Calculated properties

1. the aqueous cleavage of the Ga-N bond of Ga(OH)2(H2O)-NHGa(OH)2(H2O) (a cluster model of GaN) by water (helped by NH3), 3 further explicit waters, etchant at 1 mol/L, hydrolysis: PBE0-D3(BJ)/SMD//B3LYP-D4 (remark: this method missed its lab check; the metal has fewer neighbors than in many solids, so may react far more easily than its film; the metal may hold too few waters; ωB97M-V's barriers on metals are below measured ones; forms with a further bridge, which can be much lower, were left out) Gibbs energy barrier at 25 °C (largest rise from the reactants or any minimum reached first) 67.5 kJ/mol, log10 of the Eyring rate per bond in s⁻¹ (25 °C, 1 mol/L of etchant) 1.0
2. the aqueous oxidation of the Si-Si bond of SiH(GeH3)(SiH3)-SiH3 (a cluster model of SiGe) by H2O2, 3 further explicit waters, etchant at 1 mol/L, multistep oxidation: LC-ωPBE-D3(BJ)/SMD//B3LYP-D4 (remark: this method missed its lab check) Gibbs energy barrier at 25 °C (largest rise from the reactants or any minimum reached first) 153.5 kJ/mol, log10 of the Eyring rate per bond in s⁻¹ (25 °C, 1 mol/L of etchant) -14.1
3. aqueous cleavage of the Ge-Ge bond of Ge(GeH3)(OH)2-GeH3 (a cluster model of germanium) by two HF, 3 further explicit waters, etchant at 1 mol/L, its parts already together, associative path: PBE0-D3(BJ)/SMD//B3LYP-D4 (remark: this method missed its lab check; a lower path may exist; ωB97M-V's barriers for Ge and SiGe are far above those from measured etch rates) Gibbs energy barrier at 25 °C (largest rise from the reactants or any minimum reached first) 145.1 kJ/mol, log10 of the Eyring rate per bond in s⁻¹ (25 °C, 1 mol/L of preassociated etchant) -12.6
4. the aqueous cleavage of the Si-Br bond of Si(SiH3)3-Br (a cluster model of silicon after a halogen's etch) by HF, 3 further explicit waters, etchant at 1 mol/L, associative path: ωB97M-V/C-PCM//B3LYP-D4 (remark: this method missed its lab check; rough, as its top isn't a saddle) Gibbs energy barrier at 25 °C (largest rise from the reactants or any minimum reached first) 40.6 kJ/mol, log10 of the Eyring rate per bond in s⁻¹ (25 °C, 1 mol/L of etchant) 5.7
5. aqueous Si(OSiH3)2F-OSiH3 + H3PO4 reaction (Si–O cleavage, SiO2 cluster model), 3 further explicit waters, etchant at 1 mol/L, associative path: ωB97M-V/SMD//B3LYP-D4 (remark: this method missed its lab check) Gibbs energy barrier at 25 °C (largest rise from the reactants or any minimum reached first) 57.1 kJ/mol, log10 of the Eyring rate per bond in s⁻¹ (25 °C, 1 mol/L of etchant) 2.8, log10 of the second-order Eyring rate constant per bond in L mol⁻¹ s⁻¹ (25 °C, dilute limit) 2.8
6. the aqueous cleavage of the Si-F bond of Si(OSiH3)(OH)2-F (a cluster model of fluorinated SiO2) by water (helped by HF), 3 further explicit waters, etchant at 1 mol/L, associative path: LC-ωPBE-D3(BJ)/SMD//B3LYP-D4 (remark: this method missed its lab check) Gibbs energy barrier at 25 °C (largest rise from the reactants or any minimum reached first) 76.5 kJ/mol, log10 of the Eyring rate per bond in s⁻¹ (25 °C, 1 mol/L of etchant) -0.6
7. the aqueous cleavage of the Si-Si bond of SiF-Si at a corner of a ten-atom cage cut from silicon and capped with H, as on a (111) face (a cluster model of silicon) by HF2⁻, 3 further explicit waters, etchant at 1 mol/L, associative path: ωB97M-V/C-PCM//B3LYP-D4 (remark: this method missed its lab check) Gibbs energy barrier at 25 °C (largest rise from the reactants or any minimum reached first) 88.6 kJ/mol, log10 of the Eyring rate per bond in s⁻¹ (25 °C, 1 mol/L of etchant) -2.7
8. the aqueous cleavage of the Si-N bond of Si(NH2)2(OH)-NHSiH3 (a cluster model of silicon nitride) by acid hydrolysis with H3O⁺, 3 further explicit waters, etchant at 1 mol/L, associative path: PBE0-D3(BJ)/SMD//B3LYP-D4 (remark: this method missed its lab check; probably overstates the barrier, as another protonated group would leave first; ωB97M-V's Si-N barriers are far below those from measured etch rates) Gibbs energy barrier at 25 °C (largest rise from the reactants or any minimum reached first) 53.0 kJ/mol, log10 of the Eyring rate per bond in s⁻¹ (25 °C, 1 mol/L of etchant) 3.5
9. aqueous cleavage of the Sn-O bond of Sn(OH)3-OZn(OH)(H2O)2 (a cluster model of an oxide of In, Ga, Zn or Sn, such as IGZO or ITO) by H2O2 (keeping its O-O bond), 3 further explicit waters, etchant at 1 mol/L, an alternative to the lowest path found, a path on which the metal first binds the new group: LC-ωPBE-D3(BJ)/SMD//B3LYP-D4 (remark: this method missed its lab check; the metal has fewer neighbors than in many solids, so may react far more easily than its film; the metal may hold too few waters; ωB97M-V's barriers on metals are below measured ones; forms with a further bridge, which can be much lower, were left out) Gibbs energy barrier at 25 °C (largest rise from the reactants or any minimum reached first) 45.6 kJ/mol
10. aqueous Si(OSiH3)3-OH + HCl reaction (Si–O cleavage, SiO2 cluster model), 3 further explicit waters, etchant at 1 mol/L, its parts already together, an alternative to the lowest path found, associative path: LC-ωPBE-D3(BJ)/SMD//B3LYP-D4 (remark: this method missed its lab check) Gibbs energy barrier at 25 °C (largest rise from the reactants or any minimum reached first) 81.8 kJ/mol
11. the aqueous cleavage of the Si-N bond of Si(NHSiH3)(NH2)2-NH2 (a cluster model of silicon nitride) by water, 3 further explicit waters, in pure water, associative path: LC-ωPBE-D3(BJ)/SMD//B3LYP-D4 (remark: this method missed its lab check; ωB97M-V's Si-N barriers are far below those from measured etch rates) Gibbs energy barrier at 25 °C (largest rise from the reactants or any minimum reached first) 74.9 kJ/mol, log10 of the Eyring rate per bond in s⁻¹ (25 °C, in pure water) -0.3
12. silicon nitride wet-etch step in which aqueous F⁻ with NH4⁺ breaks the Si-N bond of the model cluster Si(NH2)2F-NHSiH3, 3 further explicit waters, etchant at 1 mol/L, its parts already together, associative path: ωB97M-V/C-PCM//B3LYP-D4 (remark: this method missed its lab check; probably overstates the barrier, as another protonated group would leave first; ωB97M-V's Si-N barriers are far below those from measured etch rates) Gibbs energy barrier at 25 °C (largest rise from the reactants or any minimum reached first, even off the path) 43.8 kJ/mol, log10 of the Eyring rate per bond in s⁻¹ (25 °C, 1 mol/L of preassociated etchant) 5.1